Crystal; Space group; Theory; Result
Y2IrPtAl4; Amm2; r2SCAN meta-GGA; "L* 78; CIE a* 1; b* (CIELAB color) 6; C*_ab 6"
barium ditelluride; C2/m; r2SCAN+rVV10; E_form -1.3 eV atom⁻¹
FeMnSi₂; P2₁; r2SCAN meta-GGA; E_form -0.3 eV atom⁻¹
Zn₃La₂; Cmcm; r2SCAN meta-GGA; "average Bader charge of La 1.16 e; average Bader charge of Zn -0.78 e"